Simulation summary

| Compound | Space group | Case | Functional | Electron affinity [eV] |
|---|---|---|---|---|
| TiV₂O₄(111) surface | Fd3̄m | terminated by a half-occupied layer of V over 4 O, from the bulk band edges | r2SCAN+U | 1.87 |